| formula | case | functional | remark | electric field across the film thickness (negative when opposing the polarisation) [MV/cm] |
|---|---|---|---|---|
| short-circuited HfN(111)/wz-Al0.75Y0.25N(0001)/HfN(111) heterostructure with each electrode terminated by its Hf plane | 8 cation planes in the film, cation-ordered with zigzag chains of the minority species, lattice mismatch taken up by straining the rock-salt HfN, sharp-interface monodomain model | PBEsol on r2SCAN+rVV10 geometries | not checked against measurements | 2.6 |